Simulation summary

CuIn5S8 [C2] was studied in r2SCAN, where its rate of change of the band gap with pressure equals 34.6 meV/GPa, its calculated hydrostatic deformation potential of the gap (dE_g/dlnV) equals -1.23 eV, its calculated hydrostatic deformation potential of the lowest direct gap (dE/d ln V) equals -1.19 eV and its bulk modulus under hydrostatic loading equals 35.4 GPa. When CuIn5S8 (spinel, Fd-3m) is measured, the pressure slope of the gap is 61 meV/GPa (298 K, indirect gap, optical absorption). Within r2SCAN, HfNb2Sb [Cmcm] is found to have a Hf 5d partial density of states at the Fermi level per eV per Hf atom of 0.63, a Nb 4d partial density of states at the Fermi level per eV per Nb atom of 0.61, a Sb 5s partial density of states at the Fermi level per eV per Sb atom of 0.010 and a Sb 5p partial density of states at the Fermi level per eV per Sb atom of 0.070.